Computed values

- PtSc₂Si₆ (Cmmm): DFT-r2SCAN average volume per atom 16 A^3/atom
- Ge₉Si₈ (R3̄m): DFT-HSE06 theoretical band gap 1.6 eV
- HfCdCu₂S₄ (P4̄2m): DFT-HSE06 theoretical band gap 2.6 eV
- Bi2TiTeO8 (P-1): DFT-r2SCAN formation energy -1.8 eV per atom
- LiCu5As2Se8 (P-4): DFT-r2SCAN average volume per atom 22 A^3/atom
- AlZn₃CuPt₁₀Ni₅ (Pm): DFT-r2SCAN average volume per atom 14 A^3/atom
- Pb₂Hf₂ScN₂ (P3̄m1): DFT-r2SCAN net magnetization 0.0 μ_B/atom
- IrFe (Pm3̄m): DFT-r2SCAN modulus of rigidity 97 GPa, modulus of elasticity 259 GPa
- YKTe₂ (R3̄m): r²SCAN+rVV10 modulus of rigidity 20 GPa, modulus of elasticity 51 GPa
- Pb₁₂IrBa₄ (Im3̄m): DFT-PBEsol net magnetization 0.0 μ_B/atom
- PtMo₂ (C2/m): DFT-r2SCAN density ρ 13.90 g cm⁻³, energy above the lowest-energy combination of other phases 88 meV per atom, cohesive energy 5.79 eV per atom, density of states at the Fermi energy 0.64 per eV per atom
- Zn₉InC₁₀N₂₀(1 1̄ 0) surface (P1): DFT-r2SCAN surface energy per unit area 0.4 J m⁻²